Calculated properties

formula, space group, system, method, result
low cristobalite (SiO2), -, -, SevenNet-l3i5 (machine-learned potential), ΔE (vs. C2/c phase) -1.86 meV atom⁻¹
Mg3Zn5S7Se, P3m1, "biaxial ε_∥ = +1%, (11-20) plane", PW91, calculated minimum direct band gap 1.653 eV
TaNb2C3, P-3m1, -, DFT (PBEsol), electronic density of states near the Fermi level (within about 0.2 eV) 0.317 states/eV per atom
MgZnO2, P3m1, "ε_[0001] = +1.5%, uniaxial", DFT (PBEsol), static k value 8